Simulation summary

Formula	Space group	System	Theory	Result	experimental value
9R-SZn	-	-	r2SCAN	calculated smallest valence-to-conduction band separation at the same k-point 2.75 eV	SZn (sphalerite, F-43m): band gap = 3.6 eV (at Γ)
Co<sub>3</sub>CuS<sub>8</sub>	R-3	-	r2SCAN	resistivity–mean free path product along the worst axis 41.3 ×10⁻¹⁶ Ω m²; spin polarization of the current 99 %	-
BaIr2P2	P3221	-	r2SCAN	in-plane (ab) hole effective mass 0.69 m_e; hole effective mass along c 0.25 m_e	-
Pd2InBi	Pbcm	-	r2SCAN	reflectance (λ = 450 nm) 58 %; reflectance (λ = 550 nm) 64 %; reflectance (λ = 633 nm) 68 %; reflectance (λ = 650 nm) 69 %	-
NaTlBeCl4	P21/m	-	r2SCAN+rVV10	formation enthalpy -1.7 eV atom⁻¹	-
Ge<sub>4</sub>La<sub>2</sub>Rh<sub>3</sub>Sc	P-4m2	-	r2SCAN	atomic volume 20 Å^3/atom	-
Ir<sub>5</sub>Ti<sub>4</sub>V	Pmmm	193Ir Mössbauer parameters	r2SCAN	mean isomer shift δ with respect to metallic iridium 1.24 mm/s	-
HfRa<sub>2</sub>Se<sub>4</sub>	I4/mmm	-	r2SCAN+rVV10	m<sub>e</sub>* (DOS) 0.85 m_e; 300 K effective density of conduction-band states N<sub>C</sub> 2e+19 cm^-3; energy separation between the two lowest conduction bands 0.87 eV; hole effective mass m<sub>h</sub>* 0.85 m_e; valence-band density-of-states effective mass 2.8 m_e; effective density of states at the valence band edge at 300 K 1.2e+20 cm^-3	-
GaRu<sub>2</sub>Sn	P4/mmm	-	r2SCAN	Bader volume averaged over Ru sites 16.9 Å³; Bader volume averaged over Ga sites 11.8 Å³; Bader volume averaged over Sn sites 14.3 Å³	-
Fe<sub>4</sub>V<sub>5</sub>Zn	P4/mmm	-	r2SCAN	net magnetic moment μ 0.0 μB per atom	-
C<sub>3</sub>Ga<sub>3</sub>Hf<sub>2</sub>Mo<sub>4</sub>	C2/c	-	r2SCAN	plasma energy ħω_p 2.75 eV; r.m.s. Fermi speed 2.96 ×10⁵ m/s; ρ<sub>0</sub> × λ 20.3 ×10⁻¹⁶ Ω m²; lowest plasma frequency ω<sub>p</sub> 1.84 eV; maximum plasma energy ħω_p 3.10 eV; ρ × λ (best axis) 16.1 ×10⁻¹⁶ Ω m²	-
GaNpO<sub>5</sub>Pb	C2/c	-	r2SCAN	net magnetic moment μ 0.2 μB per atom	-
H<sub>4</sub>Mn<sub>7</sub>O<sub>24</sub>P<sub>6</sub>	P-1	-	HSE06	size of the largest magnetic moment inside any manganese atomic sphere 4.31 Bohr magnetons	-
Heusler AlCu<sub>2</sub>Sc	-	-	r2SCAN	calculated E<sub>gap</sub> 0.0 eV	-
GdO<sub>4</sub>Pa	R-3m	-	r2SCAN	m<sub>e</sub>* in the ab plane 2.8 m_e; electron mass parallel to the c-axis 5.4 m_e	-
AuGe<sub>2</sub>PtSc<sub>2</sub>	P3m1	-	r2SCAN	number of electrons in occupied 3d states per Sc atom 1.9; DOS-weighted average of E − E<sub>F</sub> over occupied Sc 3d states -2.34 eV; number of electrons in occupied 5d states per Pt atom 9.0; DOS-weighted average of E − E<sub>F</sub> over occupied Pt 5d states -3.81 eV; number of electrons in occupied 5d states per Au atom 9.5; DOS-weighted average of E − E<sub>F</sub> over occupied Au 5d states -5.42 eV	-